DFT results

- monoclinic Au2CaGeSe2Te2 (space group C2): DFT-r2SCAN (remark: doubtful: the cells may differ in a second way, such as a distortion that only some of them made, so their differences needn't come from the stated change) density 6.327 g/cm³, lattice constant a 13.76 Å, lattice constant b 5.774 Å, lattice constant c 6.824 Å, β of the conventional cell 117.1 °